Calculated properties

We ran DFT-PBEsol on monoclinic AuBi₆Ni₂Pt (space group #6) and found that its bulk modulus B is 71 GPa.
When triclinic AuGaTiZn (space group #2) is calculated with DFT-r2SCAN, the bulk modulus B is 132 GPa.
When HfTi7Al2N6 (space group P3m1) is calculated with DFT-PBEsol, the bulk modulus B is 210 GPa.
We ran DFT-PBEsol on monoclinic SnY₂Zn (space group #11) and found that its bulk modulus B is 68 GPa.
We ran MACE-MPA-0 (machine-learned potential) on monoclinic Cu₈Pt₂Rh (space group #12) and found that its bulk modulus B is 157 GPa.
When tetragonal CuGeHfSi (space group #129) is calculated with DFT-PBEsol, the bulk modulus B is 140 GPa.
We ran MACE-MPA-0 (machine-learned potential) on cubic AuCa₄Mg (space group #216) and found that its bulk modulus B is 27 GPa.
When tetragonal Rh₅Sc₄Zr (space group #123) is calculated with PET-OMat-S (machine-learned potential), the bulk modulus B is 137 GPa.
We ran DFT-PBEsol on CoRu3Ni4Si4 (space group Pm) and found that its bulk modulus B is 252 GPa.
When tetragonal Br₄Cs₂I₂Tc (space group #139) is calculated with PET-OMAD-S (machine-learned potential), the bulk modulus B is 14 GPa.
When tetragonal Pt₄Ta (space group #87) is calculated with EAM (force field), the bulk modulus B is 206 GPa.
We ran PET-OMat-S (machine-learned potential) on orthorhombic Co₆Ga₅Hf (space group #65) and found that its bulk modulus B is 165 GPa.
We ran SevenNet-0 (machine-learned potential) on RuAgF6 (space group P-31c) and found that its bulk modulus B is 10 GPa.
When tetragonal Fe₅TaTi₄ (space group #123) is calculated with DFT-PBEsol, the bulk modulus B is 213 GPa.
When orthorhombic AuGa₂InLa (space group #44) is calculated with PET-OMat-S (machine-learned potential), the bulk modulus B is 71 GPa.
We ran PET-OMAD-S (machine-learned potential) on tetragonal ordered NbCu₂Al₀.₂₅Ga₀.₇₅ (space group #139) and found that its bulk modulus B is 142 GPa.
When orthorhombic OSSi (space group #24) is calculated with MACE-MPA-0 (machine-learned potential), the bulk modulus B is 34 GPa.
We ran DFT-r2SCAN on tetragonal Al₄FeGa₂Y₂ (space group #139) (remark: doubtful) and found that its bulk modulus B is 87 GPa.
We ran PET-OMat-S (machine-learned potential) on Ru3CuNiAl5 (space group Pm) and found that its bulk modulus B is 169 GPa.
We ran PET-MAD-S 1.6 (machine-learned potential) on monoclinic ordered Hf₀.₅Ti₃.₅Mo₃ (space group #6) and found that its bulk modulus B is 144 GPa.
We ran MACE-MPA-0 (machine-learned potential) on Sr2LaSc3Sn2O12 (space group R3) and found that its bulk modulus B is 127 GPa.
When hexagonal CrFe₃Nb₂ (space group #194) is calculated with MACE-MPA-0 (machine-learned potential), the bulk modulus B is 166 GPa.
We ran SevenNet-0 (machine-learned potential) on Ba2SrMg3O6 (space group C2) and found that its bulk modulus B is 77 GPa.
When tetragonal BaInMgPt₂ (space group #119) is calculated with DFT-PBEsol, the bulk modulus B is 80 GPa.
We ran MACE-MPA-0 (machine-learned potential) on orthorhombic Co₂LaNSi (space group #63) and found that its bulk modulus B is 131 GPa.
We ran DFT-r2SCAN on monoclinic Rb₂SbScTe₄ (space group #10) and found that its bulk modulus B is 30 GPa.
We ran DFT-PBEsol on trigonal ordered W₁.₅Mo₁.₅CrN₄ (space group #156) and found that its bulk modulus B is 383 GPa.
When rhombohedral AuGaPd₂Sc₄ (space group #166) is calculated with DFT-PBEsol, the bulk modulus B is 112 GPa.
When monoclinic ordered Mg₀.₅Hg₀.₅Se (space group #8) is calculated with DFT-r2SCAN, the bulk modulus B is 49 GPa.
When Sr3CaAu2P2 (space group Cm) is calculated with DFT-r2SCAN, the bulk modulus B is 34 GPa.
We ran DFT-PBEsol on trigonal NTiV (space group #156) and found that its bulk modulus B is 226 GPa.
When monoclinic Hf₂NiSi₂ (space group #12) is calculated with SevenNet-0 (machine-learned potential), the bulk modulus B is 166 GPa.